Computed values

According to r2SCAN + T-matrix and Boltzmann transport, O on Ge's site in zinc-blende GeSi in F-43m (ordered model, neutral, O relaxed off the site, like an interstitial beside a vacancy, 1e20 defects/cm³) (remark: this method missed its lab check; the real, disordered material conducts heat much less well) has a mean inverse phonon lifetime at 0.5 THz from the defect mass difference alone of 0.0058 ns⁻¹, a mean inverse phonon lifetime at 1 THz from the defect mass difference alone of 0.092 ns⁻¹, a mean inverse phonon lifetime at 1.5 THz from the defect mass difference alone of 0.47 ns⁻¹, a mean inverse phonon lifetime at 2 THz from the defect mass difference alone of 1.6 ns⁻¹, a mean inverse phonon lifetime at 3 THz from the defect mass difference alone of 13 ns⁻¹ and a mean inverse phonon lifetime at 4 THz from the defect mass difference alone of 54 ns⁻¹. At the HSE06 (partly with r2SCAN force constants) + T-matrix and Boltzmann transport level, a substitutional Sn impurity at the As site in zincblende gallium arsenide in F-43m, no. 216 (defect charge -1, concentration 1e20 cm⁻³, carrier-phonon scattering not included) (remark: the same calculation in r2SCAN missed its lab check on dopants that give free carriers) shows a mean inverse phonon lifetime at 0.5 THz from the defect mass difference alone of 0.0042 ns⁻¹, a mean inverse phonon lifetime at 1 THz from the defect mass difference alone of 0.085 ns⁻¹, a mean inverse phonon lifetime at 1.5 THz from the defect mass difference alone of 0.73 ns⁻¹, a mean inverse phonon lifetime at 2 THz from the defect mass difference alone of 6.3 ns⁻¹, a mean inverse phonon lifetime at 3 THz from the defect mass difference alone of 5.0 ns⁻¹ and a mean inverse phonon lifetime at 4 THz from the defect mass difference alone of 2.2 ns⁻¹. According to r2SCAN + T-matrix and Boltzmann transport, a substitutional F impurity at the P site in 3C-gallium phosphide (charge state +2, off-center F, free-carrier scattering neglected, defect concentration 1×10²⁰ cm⁻³) (remark: this method missed its lab check on dopants that give free carriers) has a mean inverse phonon lifetime at 0.5 THz from the defect mass difference alone of 0.00027 ns⁻¹, a mean inverse phonon lifetime at 1 THz from the defect mass difference alone of 0.0045 ns⁻¹, a mean inverse phonon lifetime at 1.5 THz from the defect mass difference alone of 0.025 ns⁻¹, a mean inverse phonon lifetime at 2 THz from the defect mass difference alone of 0.099 ns⁻¹ and a mean inverse phonon lifetime at 3 THz from the defect mass difference alone of 0.95 ns⁻¹. At the PBEsol (partly with r2SCAN force constants) + T-matrix and Boltzmann transport level, P on O's site in α-Al2O3 in R-3c (neutral, 1 unpaired electron, 1e20 defects/cm³) (remark: the same calculation in r2SCAN missed its lab check; leaves out scattering by the defect's spin or reorientation) shows a mean inverse phonon lifetime at 2 THz from the defect mass difference alone of 0.025 ns⁻¹, a mean inverse phonon lifetime at 3 THz from the defect mass difference alone of 0.14 ns⁻¹, a mean inverse phonon lifetime at 4 THz from the defect mass difference alone of 0.49 ns⁻¹, a mean inverse phonon lifetime at 6 THz from the defect mass difference alone of 4.1 ns⁻¹, a mean inverse phonon lifetime at 8 THz from the defect mass difference alone of 14 ns⁻¹ and a mean inverse phonon lifetime at 12 THz from the defect mass difference alone of 27 ns⁻¹. At the HSE06 (partly with r2SCAN force constants) + T-matrix and Boltzmann transport level, a substitutional Sc impurity at the In site in zincblende indium arsenide in F-43m, no. 216 (neutral, defect concentration 1 × 10²⁰ cm⁻³) (remark: the same calculation in r2SCAN missed its lab check) shows a mean inverse phonon lifetime at 0.5 THz from the defect mass difference alone of 0.020 ns⁻¹, a mean inverse phonon lifetime at 1 THz from the defect mass difference alone of 0.43 ns⁻¹, a mean inverse phonon lifetime at 1.5 THz from the defect mass difference alone of 4.6 ns⁻¹ and a mean inverse phonon lifetime at 2 THz from the defect mass difference alone of 29 ns⁻¹. According to PBEsol (partly with r2SCAN force constants) + T-matrix and Boltzmann transport, a substitutional Zn impurity in cubic diamond (carbon) (1 × 10^20 defects per cm^3, each with charge +1 and 3 unpaired electrons, no phonon scattering by free carriers) (remark: the same calculation in r2SCAN missed its lab check on dopants that give free carriers; leaves out scattering by the defect's spin or reorientation; from a small supercell, whose images affect the defect strongly) has a mean inverse phonon lifetime at 4 THz from the defect mass difference alone of 1.2 ns⁻¹, a mean inverse phonon lifetime at 6 THz from the defect mass difference alone of 10 ns⁻¹, a mean inverse phonon lifetime at 8 THz from the defect mass difference alone of 83 ns⁻¹, a mean inverse phonon lifetime at 12 THz from the defect mass difference alone of 250 ns⁻¹, a mean inverse phonon lifetime at 16 THz from the defect mass difference alone of 75 ns⁻¹ and a mean inverse phonon lifetime at 24 THz from the defect mass difference alone of 78 ns⁻¹. At the r2SCAN + T-matrix and Boltzmann transport level, a substitutional As impurity at the Si site in 3C-silicon carbide in F-43m, no. 216 (defect charge +1, concentration 1e20 cm⁻³, carrier-phonon scattering not included) (remark: this method missed its lab check on dopants that give free carriers) shows a mean inverse phonon lifetime at 2 THz from the defect mass difference alone of 0.21 ns⁻¹, a mean inverse phonon lifetime at 3 THz from the defect mass difference alone of 1.4 ns⁻¹, a mean inverse phonon lifetime at 4 THz from the defect mass difference alone of 6.4 ns⁻¹, a mean inverse phonon lifetime at 6 THz from the defect mass difference alone of 120 ns⁻¹, a mean inverse phonon lifetime at 8 THz from the defect mass difference alone of 120 ns⁻¹ and a mean inverse phonon lifetime at 12 THz from the defect mass difference alone of 51 ns⁻¹. At the PBEsol (partly with r2SCAN force constants) + T-matrix and Boltzmann transport level, a substitutional Cl impurity at the N site in zincblende boron nitride (q = +1, 1 unpaired spin, defect density 1e20 cm⁻³, without phonon-carrier scattering) (remark: the same calculation in r2SCAN missed its lab check on dopants that give free carriers; leaves out scattering by the defect's spin or reorientation; rough, as a distortion around the defect is nearly unstable; rough, as it relaxed to another structure than r2SCAN's; that move may be an artifact of one k-point) shows a mean inverse phonon lifetime at 3 THz from the defect mass difference alone of 0.073 ns⁻¹, a mean inverse phonon lifetime at 4 THz from the defect mass difference alone of 0.25 ns⁻¹, a mean inverse phonon lifetime at 6 THz from the defect mass difference alone of 1.6 ns⁻¹, a mean inverse phonon lifetime at 8 THz from the defect mass difference alone of 7.8 ns⁻¹, a mean inverse phonon lifetime at 12 THz from the defect mass difference alone of 110 ns⁻¹ and a mean inverse phonon lifetime at 16 THz from the defect mass difference alone of 77 ns⁻¹. According to r2SCAN + T-matrix and Boltzmann transport, a substitutional Hf impurity in alpha-germanium (q = 0, Hf displaced into an interstitial–vacancy-like geometry, n_def = 1 × 10²⁰ cm⁻³) (remark: this method missed its lab check; rough, as its electronic state depends on the k-points) has a mean inverse phonon lifetime at 0.5 THz from the defect mass difference alone of 0.025 ns⁻¹, a mean inverse phonon lifetime at 1 THz from the defect mass difference alone of 0.56 ns⁻¹, a mean inverse phonon lifetime at 1.5 THz from the defect mass difference alone of 7.1 ns⁻¹, a mean inverse phonon lifetime at 2 THz from the defect mass difference alone of 54 ns⁻¹, a mean inverse phonon lifetime at 3 THz from the defect mass difference alone of 21 ns⁻¹ and a mean inverse phonon lifetime at 4 THz from the defect mass difference alone of 8.2 ns⁻¹. At the HSE06 (partly with r2SCAN force constants) + T-matrix and Boltzmann transport level, Al on In's site in bixbyite In2O3 in Ia-3 (S6-symmetric In site, neutral, 1e20 defects/cm³) (remark: the same calculation in r2SCAN missed its lab check) shows a mean inverse phonon lifetime at 0.5 THz from the defect mass difference alone of 0.0084 ns⁻¹, a mean inverse phonon lifetime at 1 THz from the defect mass difference alone of 0.13 ns⁻¹, a mean inverse phonon lifetime at 1.5 THz from the defect mass difference alone of 0.60 ns⁻¹, a mean inverse phonon lifetime at 2 THz from the defect mass difference alone of 1.9 ns⁻¹, a mean inverse phonon lifetime at 3 THz from the defect mass difference alone of 15 ns⁻¹ and a mean inverse phonon lifetime at 4 THz from the defect mass difference alone of 26 ns⁻¹. At the r2SCAN + T-matrix and Boltzmann transport level, a substitutional Pt impurity at the In site in rhombohedral ZnInGaO4 (indium gallium zinc oxide) in R3m, no. 160 (ordered host, 1×10²⁰ defects per cm³ in charge state +1, excluding free-carrier scattering) (remark: this method missed its lab check on dopants that give free carriers; the real, disordered material conducts heat much less well) shows a mean inverse phonon lifetime at 0.5 THz from the defect mass difference alone of 0.0077 ns⁻¹, a mean inverse phonon lifetime at 1 THz from the defect mass difference alone of 0.13 ns⁻¹, a mean inverse phonon lifetime at 1.5 THz from the defect mass difference alone of 0.97 ns⁻¹, a mean inverse phonon lifetime at 2 THz from the defect mass difference alone of 11 ns⁻¹, a mean inverse phonon lifetime at 3 THz from the defect mass difference alone of 18 ns⁻¹ and a mean inverse phonon lifetime at 4 THz from the defect mass difference alone of 31 ns⁻¹. At the PBEsol (partly with r2SCAN force constants) + T-matrix and Boltzmann transport level, a substitutional Sc impurity at the Al site in wurtzite aluminum nitride (neutral, defect concentration 1 × 10²⁰ cm⁻³) (remark: the same calculation in r2SCAN missed its lab check) shows a mean inverse phonon lifetime at 2 THz from the defect mass difference alone of 0.064 ns⁻¹, a mean inverse phonon lifetime at 3 THz from the defect mass difference alone of 0.37 ns⁻¹, a mean inverse phonon lifetime at 4 THz from the defect mass difference alone of 1.5 ns⁻¹, a mean inverse phonon lifetime at 6 THz from the defect mass difference alone of 20 ns⁻¹, a mean inverse phonon lifetime at 8 THz from the defect mass difference alone of 29 ns⁻¹ and a mean inverse phonon lifetime at 12 THz from the defect mass difference alone of 24 ns⁻¹. At the r2SCAN + T-matrix and Boltzmann transport level, a substitutional Ta impurity at the Al site in zincblende aluminum arsenide (charge q = 0, 2S = 2, n_def = 1×10²⁰ cm⁻³) (remark: this method missed its lab check; leaves out scattering by the defect's spin or reorientation) shows a mean inverse phonon lifetime at 0.5 THz from the defect mass difference alone of 0.073 ns⁻¹, a mean inverse phonon lifetime at 1 THz from the defect mass difference alone of 1.8 ns⁻¹, a mean inverse phonon lifetime at 1.5 THz from the defect mass difference alone of 26 ns⁻¹, a mean inverse phonon lifetime at 2 THz from the defect mass difference alone of 200 ns⁻¹, a mean inverse phonon lifetime at 3 THz from the defect mass difference alone of 47 ns⁻¹ and a mean inverse phonon lifetime at 4 THz from the defect mass difference alone of 42 ns⁻¹. At the HSE06 (partly with r2SCAN force constants) + T-matrix and Boltzmann transport level, Pb on Si's site in diamond cubic Si in Fd-3m (neutral, 1e20 defects/cm³) (remark: the same calculation in r2SCAN missed its lab check) shows a mean inverse phonon lifetime at 1 THz from the defect mass difference alone of 1.5 ns⁻¹, a mean inverse phonon lifetime at 1.5 THz from the defect mass difference alone of 14 ns⁻¹, a mean inverse phonon lifetime at 2 THz from the defect mass difference alone of 200 ns⁻¹, a mean inverse phonon lifetime at 3 THz from the defect mass difference alone of 140 ns⁻¹, a mean inverse phonon lifetime at 4 THz from the defect mass difference alone of 75 ns⁻¹ and a mean inverse phonon lifetime at 6 THz from the defect mass difference alone of 75 ns⁻¹. At the PBEsol (partly with r2SCAN force constants) + T-matrix and Boltzmann transport level, a substitutional Be impurity at the In site in zincblende indium phosphide (defect charge -1, concentration 1e20 cm⁻³, carrier-phonon scattering not included) (remark: the same calculation in r2SCAN missed its lab check on dopants that give free carriers) shows a mean inverse phonon lifetime at 0.5 THz from the defect mass difference alone of 0.047 ns⁻¹, a mean inverse phonon lifetime at 1 THz from the defect mass difference alone of 0.84 ns⁻¹, a mean inverse phonon lifetime at 1.5 THz from the defect mass difference alone of 5.6 ns⁻¹, a mean inverse phonon lifetime at 2 THz from the defect mass difference alone of 27 ns⁻¹ and a mean inverse phonon lifetime at 3 THz from the defect mass difference alone of 230 ns⁻¹. According to PBEsol (partly with r2SCAN force constants) + T-matrix and Boltzmann transport, a substitutional Li impurity at the Ga site in β-gallium oxide in C2/m, no. 12 (tetrahedrally coordinated Ga site, charge state -2, free-carrier scattering neglected, defect concentration 1 × 10²⁰ cm⁻³) (remark: the same calculation in r2SCAN missed its lab check on dopants that give free carriers; the change in the bonds probably reaches beyond the atoms calculated) has a mean inverse phonon lifetime at 1.5 THz from the defect mass difference alone of 0.33 ns⁻¹, a mean inverse phonon lifetime at 2 THz from the defect mass difference alone of 1.2 ns⁻¹, a mean inverse phonon lifetime at 3 THz from the defect mass difference alone of 5.6 ns⁻¹, a mean inverse phonon lifetime at 4 THz from the defect mass difference alone of 20 ns⁻¹ and a mean inverse phonon lifetime at 6 THz from the defect mass difference alone of 49 ns⁻¹. According to HSE06 (partly with r2SCAN force constants) + T-matrix and Boltzmann transport, Ge on P's site in zinc-blende BP in F-43m (charge -1, no free-carrier scattering, 1e20 defects/cm³) (remark: the same calculation in r2SCAN missed its lab check on dopants that give free carriers) has a mean inverse phonon lifetime at 1.5 THz from the defect mass difference alone of 0.065 ns⁻¹, a mean inverse phonon lifetime at 2 THz from the defect mass difference alone of 0.22 ns⁻¹, a mean inverse phonon lifetime at 3 THz from the defect mass difference alone of 1.5 ns⁻¹, a mean inverse phonon lifetime at 4 THz from the defect mass difference alone of 7.2 ns⁻¹, a mean inverse phonon lifetime at 6 THz from the defect mass difference alone of 150 ns⁻¹ and a mean inverse phonon lifetime at 8 THz from the defect mass difference alone of 84 ns⁻¹. At the PBEsol (partly with r2SCAN force constants) + T-matrix and Boltzmann transport level, a substitutional C impurity at the Al site in zincblende aluminum phosphide (defect charge +1, concentration 1e20 cm⁻³, carrier-phonon scattering not included) (remark: the same calculation in r2SCAN missed its lab check on dopants that give free carriers) shows a mean inverse phonon lifetime at 1 THz from the defect mass difference alone of 0.013 ns⁻¹, a mean inverse phonon lifetime at 1.5 THz from the defect mass difference alone of 0.069 ns⁻¹, a mean inverse phonon lifetime at 2 THz from the defect mass difference alone of 0.25 ns⁻¹, a mean inverse phonon lifetime at 3 THz from the defect mass difference alone of 2.2 ns⁻¹, a mean inverse phonon lifetime at 4 THz from the defect mass difference alone of 12 ns⁻¹ and a mean inverse phonon lifetime at 6 THz from the defect mass difference alone of 39 ns⁻¹. At the PBEsol (partly with r2SCAN force constants) + T-matrix and Boltzmann transport level, a substitutional As impurity at the Sb site in cubic AlSb (aluminum antimonide) in F-43m, no. 216 (neutral, defect concentration 1 × 10²⁰ cm⁻³) (remark: the same calculation in r2SCAN missed its lab check) shows a mean inverse phonon lifetime at 0.5 THz from the defect mass difference alone of 0.012 ns⁻¹, a mean inverse phonon lifetime at 1 THz from the defect mass difference alone of 0.24 ns⁻¹, a mean inverse phonon lifetime at 1.5 THz from the defect mass difference alone of 2.7 ns⁻¹, a mean inverse phonon lifetime at 2 THz from the defect mass difference alone of 14 ns⁻¹ and a mean inverse phonon lifetime at 3 THz from the defect mass difference alone of 27 ns⁻¹. According to r2SCAN + T-matrix and Boltzmann transport, a substitutional C impurity at the Si site in β-silicon nitride (neutral, defect concentration 1 × 10²⁰ cm⁻³) (remark: this method missed its lab check; this method makes the pure crystal's conductivity far too high) has a mean inverse phonon lifetime at 2 THz from the defect mass difference alone of 0.040 ns⁻¹, a mean inverse phonon lifetime at 3 THz from the defect mass difference alone of 0.26 ns⁻¹, a mean inverse phonon lifetime at 4 THz from the defect mass difference alone of 0.63 ns⁻¹, a mean inverse phonon lifetime at 6 THz from the defect mass difference alone of 3.4 ns⁻¹, a mean inverse phonon lifetime at 8 THz from the defect mass difference alone of 11 ns⁻¹ and a mean inverse phonon lifetime at 12 THz from the defect mass difference alone of 20 ns⁻¹. According to PBEsol (partly with r2SCAN force constants) + T-matrix and Boltzmann transport, a substitutional S impurity at the O site in zincite (zinc oxide) (neutral, defect concentration 1 × 10²⁰ cm⁻³) (remark: the same calculation in r2SCAN missed its lab check) has a mean inverse phonon lifetime at 1.5 THz from the defect mass difference alone of 0.055 ns⁻¹, a mean inverse phonon lifetime at 2 THz from the defect mass difference alone of 0.19 ns⁻¹, a mean inverse phonon lifetime at 3 THz from the defect mass difference alone of 1.3 ns⁻¹ and a mean inverse phonon lifetime at 4 THz from the defect mass difference alone of 0.88 ns⁻¹. At the HSE06 (partly with r2SCAN force constants) + T-matrix and Boltzmann transport level, a substitutional In impurity at the Ga site in wurtzite gallium nitride (neutral, defect concentration 1 × 10²⁰ cm⁻³) (remark: the same calculation in r2SCAN missed its lab check) shows a mean inverse phonon lifetime at 1 THz from the defect mass difference alone of 0.019 ns⁻¹, a mean inverse phonon lifetime at 1.5 THz from the defect mass difference alone of 0.11 ns⁻¹, a mean inverse phonon lifetime at 2 THz from the defect mass difference alone of 0.40 ns⁻¹, a mean inverse phonon lifetime at 3 THz from the defect mass difference alone of 3.6 ns⁻¹, a mean inverse phonon lifetime at 4 THz from the defect mass difference alone of 30 ns⁻¹ and a mean inverse phonon lifetime at 6 THz from the defect mass difference alone of 20 ns⁻¹. At the PBEsol (partly with r2SCAN force constants) + T-matrix and Boltzmann transport level, Ge on Mg's site in MgO in Fm-3m (charge +2, no free-carrier scattering, 1e20 defects/cm³) (remark: the same calculation in r2SCAN missed its lab check on dopants that give free carriers) shows a mean inverse phonon lifetime at 2 THz from the defect mass difference alone of 0.51 ns⁻¹, a mean inverse phonon lifetime at 3 THz from the defect mass difference alone of 4.0 ns⁻¹, a mean inverse phonon lifetime at 4 THz from the defect mass difference alone of 28 ns⁻¹, a mean inverse phonon lifetime at 6 THz from the defect mass difference alone of 150 ns⁻¹, a mean inverse phonon lifetime at 8 THz from the defect mass difference alone of 31 ns⁻¹ and a mean inverse phonon lifetime at 12 THz from the defect mass difference alone of 18 ns⁻¹.